Formula & Symmetry & System & Theory & Remark & Result \\
\hline
aluminum nitride (AlN) & - & neutral aluminum self-interstitial, biaxially strained by +1% in the (0001) plane, cell of 36 atoms & HSE06+D3(BJ)-ATM & doubtful & net spin moment of the cell 1 μB \\
SnTiSe4 & P3m1, no. 156 & neutral selenium on the tin site, 24-atom cell, μi = μi(pure element) & DFT-LDA & doubtful: it includes the strain energy of another functional's geometry & formation energy 1.31 eV \\
(0 1 0) NiFeGe2 surface & Pmn21, no. 31 & 10.9-Å-thick slab & PET-OMat-S (machine-learned potential) & - & surface energy 1.82 J/m² \\
Zn2HgCd2Te5 & Cm, no. 8 & - & r2SCAN meta-GGA & - & formation energy -0.48 eV per atom \\